Simulation summary

4H-SiC (space group P6₃mc, No. 186), Si-site As next to F in an interstitial position, energetically preferred configuration in each charge state by DD-r2SCAN (remark: the pair may not be bound; not checked against measurements) -> lowest principal value of the elastic dipole (positive if it expands the crystal) (charge +2, Fermi level at the valence band top) 11.5 eV, middle principal value of the elastic dipole (positive if it expands the crystal) (charge +2, Fermi level at the valence band top) 11.9 eV, highest principal value of the elastic dipole (positive if it expands the crystal) (charge +2, Fermi level at the valence band top) 28.8 eV
monoclinic HfO₂ (space group P2₁/c, No. 14), H in an interstitial position next to N in an interstitial position, energetically preferred configuration in each charge state by DFT-HSE06 (remark: the pair may not be bound; the supercell may bias an open shell's anisotropy; not checked against measurements) -> lowest principal value of the elastic dipole (positive if it expands the crystal) (charge +3, Fermi level at the valence band top) 4.6 eV, middle principal value of the elastic dipole (positive if it expands the crystal) (charge +3, Fermi level at the valence band top) 13.6 eV, highest principal value of the elastic dipole (positive if it expands the crystal) (charge +3, Fermi level at the valence band top) 16.7 eV
α-Al₂O₃, Ag in an interstitial position, most stable configuration on the diffusion path by DFT-HSE06 (remark: a rival form or path lies close; the supercell may bias an open shell's anisotropy; not checked against measurements) -> lowest principal value of the elastic dipole (positive if it expands the crystal) (charge +2, Fermi level at the valence band top) 19.5 eV, middle principal value of the elastic dipole (positive if it expands the crystal) (charge +2, Fermi level at the valence band top) 27.5 eV, highest principal value of the elastic dipole (positive if it expands the crystal) (charge +2, Fermi level at the valence band top) 55.0 eV
aluminum nitride AlN, Al-site Cd, energetically preferred configuration in each charge state by DFT-HSE06 (remark: not checked against measurements) -> lowest principal value of the elastic dipole (positive if it expands the crystal) (charge +1, Fermi level at the valence band top) 8.2 eV, middle principal value of the elastic dipole (positive if it expands the crystal) (charge +1, Fermi level at the valence band top) 14.2 eV, highest principal value of the elastic dipole (positive if it expands the crystal) (charge +1, Fermi level at the valence band top) 17.4 eV